Calculated properties

Compound, Space group, Case, Method, Calculated bandgap [eV]
MgBi₂Te₄, R3̄m, -, rVV10, 0.45
Mg₂SiTe₂Se₂, Fmm2, -, vdW-DF, 2.12
In2Ga2P2SbAs, P2, -, revPBE0, 1.23
DyV₂O₆, P3̄1m, -, DFT-HSE06, 0.00
Mg2CdZn2Se5, R3m, +1.5% biaxial strain in the (0001) plane, DFT-HSE06, 2.19
In₃GaS₆, R3, -, PBE0, 2.07
ZrTi₂Al₂, P4/mbm, -, DFT-PBEsol, 0.00
MgHgCdS₃, Imm2, -, DFT-HSE06, 2.04
MgAu₂Sn, P4/mmm, -, DFT-HSE06, 0.00
IrRhPt₁₀, C2/m, -, HSE12, 0.00
HgGa₂PbCl₄, C2/m, -, DFT-HSE06, 2.51
Sn₄S₃Te, C2/m, -, DFT-HSE06, 0.00
ZrNiAuAl, P3̄m1, -, HSE12s+SOC, 0.00
Sr4NiPtCu2P4, Imm2, +2% biaxial strain in the (001) plane, DFT-r2SCAN, 0.00
YInSc2Ga2N6, Cm, on the lattice of YInSc2Al2N6, DFT-r2SCAN, 1.78
ZnIn2SiO6, R-3, -, DFT-HSE06, 3.47